Experimentally, Y2Mo3O12 (phase not stated) has an optical gap of 4.1 eV (undoped, sol-gel sample, absorbs water, optical absorption). Calculations on Y2Mo3O12 [C2/c] with HSE06 hybrid DFT yield a calculated least direct gap of 4.68 eV and a calculated band gap with spin-orbit coupling of 4.63 eV.